Simulation summary

Crystal; Space group; Theory; Bulk modulus [GPa]
SrPtAl2; R3m; PET-OMat-S (machine-learned potential); 61
LaZrSbO₆; P312; PET-MAD-S 1.6 (machine-learned potential); 131
Nb-Pt-Cu-Al compound NbPtCuAl; F4̄3m; DFT (r2SCAN); 193
HfSn2S5Se; P3m1; r²SCAN+D3(BJ); 36
ordered Cs₀.₅Rb₁.₅Te₀.₇₅Se₀.₂₅; Fmm2; N12; 11
Ga₂AlPAs₂; P3m1; DFT (PBEsol); 76
Cd₅SnS₅Te; P3m1; DFT (r2SCAN); 70
Be2Cd2S3Se; P3m1; DFT (PBEsol); 66
ordered Sr₀.₅Ca₀.₅N₆; F222; SevenNet-l3i5 (machine-learned potential); 46
NaAuHPS₄; P1; SevenNet-l3i5 (machine-learned potential); 6
Sr-Ir-Au compound Sr₄IrAu; P4/mmm; DFT (PBEsol); 36
Hf-Ta-W-Mo compound HfTaWMo; Pmmm; hybrid DFT (HSE06); 212
Al-Mo-Pt compound AlMoPt₆; P4/mmm; EAM (force field); 236
ordered Rb₀.₂₅K₀.₇₅IBr₀.₅Cl₀.₅; P1; PET-MAD-S 1.6 (machine-learned potential); 12
Ti-Mo-Au-Al compound TiMoAuAl; Pmmm; SevenNet-0 (machine-learned potential); 154
PbGe7; R3; GFN1-xTB (tight binding); 61
strontium calcium indium oxide (Sr₂CaInO); P4/mmm; HSE12s; 44
Mg-Zr-Ir-Al compound MgZrIrAl; F4̄3m; SG4; 151
platinum aluminum germanide (Pt₄Al₃Ge); Pm; PET-OMAD-S (machine-learned potential); 151
TiNb₂CN₂; I4/mmm; PET-MAD-S 1.6 (machine-learned potential); 244
CaNi₄SiP₂; P4/mmm; DFT (PBEsol); 150
calcium mercury fluoride (Ca₂HgF₆); Immm; DFT (PBEsol); 91
CdGa₂SiO₆; R3; MACE-MPA-0 (machine-learned potential); 178
V-W compound V₂W₃; R3̄m; DFT (PBEsol); 273